First-principles data

formula & case & theory & result \\
\hline
[Ce(H$_{2}$PO$_{4}$)(OH)(H$_{2}$O)$_{6}$]²⁺(aq) & dodecahedral, singlet, ligand bound by 1 phosphoryl O, protonated at phosphoryl O ×2; ligand, in any protonation state: phosphate & ωB97M-V/SMD//B3LYP-D4 with no outer waters & Wiberg bond order from Ce to the ligand's phosphoryl O 0.75; bond order between cerium and coordinated OH⁻ from Wiberg analysis 1.36; smallest WBI between Ce and a coordinated water molecule 0.28; WBI_max(Ce–OH₂) 0.38 \\
[Ce(H$_{2}$PO$_{4}$)(H$_{2}$O)$_{7}$]²⁺(aq) & square antiprismatic, doublet, ligand bound by 1 phosphoryl O, protonated at phosphoryl O ×2; ligand, in any protonation state: phosphate & ωB97M-V/SMD//B3LYP-D4 with no outer waters & Wiberg bond order from Ce to the ligand's phosphoryl O 0.51; smallest WBI between Ce and a coordinated water molecule 0.25; WBI_max(Ce–OH₂) 0.32 \\